Simulation summary

Compound; Space group; System; Method; Remark; Result
MgTaRh2; P4/mmm, #123; -; HSE06; doubtful: it relaxed to a cell whose proportions differ from the given one's by over 8%; volume 15.5 Å³/atom
YSc2InN4; Cmmm; +1% biaxial strain in the (001) plane; PBEsol on HSE06 bands + spin-orbit coupling; doubtful; "electron mobility at 300 K (mean over directions) 207.1 cm²/(V s); electron mobility at 300 K (in the strained plane, on average) 169.4 cm²/(V s); electron mobility at 300 K (normal to the strained plane) 282.7 cm²/(V s)"
Li2BaSnO4; I-42m, #121; at the lattice parameters of Li2BaGeO4; r2SCAN; without LO-TO splitting; highest zone-center phonon 665 cm-1
CoGa2Se4; I-42m, #121; -; rev-vdW-DF2+U+SOC; -; "largest spin moment on one atom 2.519 μB; largest orbital moment on one atom, in size 0.171 μB"
WNi4Cu; F-43m, #216; -; MACE-MPA-0 (machine-learned potential); without LO-TO splitting; highest zone-center phonon 428 cm-1
Cd2Sn2As2BiSb; C2, #5; +2.4% strain applied along the [100] axis; HSE06; doubtful: the gap is so narrow that the bands may be crossed or inverted; calculated band gap 0.07 eV
RhPdZnAl; P4mm, #99; -; PET-MAD-S 1.6 (machine-learned potential); -; formation energy -0.83 eV/atom
ZrTaRu2; P4/mmm, #123; -; PET-OMat-S (machine-learned potential); -; "shear modulus (Hill average) 55.63 GPa; Young's modulus (Hill average) 152.5 GPa; elastic constant C11 330.0 GPa; elastic constant C12 143.8 GPa; elastic constant C13 174.0 GPa; elastic constant C33 193.9 GPa"
B3N2As; I-4m2, #119; +1.5% strain applied along the [110] axis; DD-r2SCANH; -; calculated smallest direct gap 2.088 eV
LaRuIrB2; I-4m2, #119; -; PBEsol+DMFT; -; calculated band gap 0.00 eV
CoNi3Mn2; P2/m; -; PBEsol; not the ground state; "density 8.885 g/cm³; mean distance to the nearest neighbour 2.452 Å; lattice constant a 4.307 Å; lattice constant b 2.460 Å; lattice constant c 6.083 Å; β of the conventional cell 90.27 °"
NbSiC; P4/nmm; -; r2SCAN; -; formation energy -0.11 eV/atom
VMo3Cu4Al4; I4mm; -; PBEsol; -; volume 13.7 Å³/atom
SrMg2Zr2O7; Imm2, #44; at the lattice parameters of SrMg2Ti2O7; r2SCAN; without LO-TO splitting; highest zone-center phonon 921 cm-1
Ga2NP; R3m; +3% biaxial strain in the (0001) plane; HISS; -; calculated band gap 0.25 eV
CaMgGe; F-43m; -; r2SCAN; -; formation energy -0.58 eV/atom